Computed values

Calculations on ScTi2Rh3 (P4/mmm, No. 123) with DFT-r2SCAN yield a 450 nm reflectance of 45 %, a 550 nm reflectance of 44 %, a 633 nm reflectance of 50 % and a 650 nm reflectance of 51 %.
With DFT-r2SCAN, we obtain for Ti6RhSn2 (P-62m, No. 189) a 450 nm reflectance of 48 %, a 550 nm reflectance of 50 %, a 633 nm reflectance of 54 % and a 650 nm reflectance of 54 %.